Within r2SCAN on r2SCAN+rVV10 geometries, a surface Ru atom (bonded to 9 Ru, and to Mg of the adsorbate; 0.1 Å below the adsorbate-free surface's top heavy atom; one of 2 alike) beside intact adsorbed MgCp2 on pristine ruthenium (0001) substrate (coverage 0.99 per nm²) (remark: partly dissociated, with a bond stretched by over 18%) is found to have a ground-state Bader charge of Ru of -0.34 e and a Bader atomic charge q(Ru) in the core-hole final state, hole charge counted of -0.59 e.